Formula, System, Functional, Remark, ¹⁷O NMR quadrupolar coupling parameter C_Q [MHz]
a-InGaZnO₄ obtained at a quenching rate of 3 K ps⁻¹, "O atom (bonded to 2 In and 1 Zn; 2.39 Å from the defect) at interstitial H (charge -1; as H on metal; nearest metals Zn at 1.5 Å, Ga at 2.5 Å, Ga at 2.7 Å, In at 2.9 Å and Ga at 3.0 Å)", LAK on r2SCAN geometries, such values missed their lab check; a learned potential made the glass; usually not the lowest form at this charge; includes a lasting rearrangement of the glass, 5.76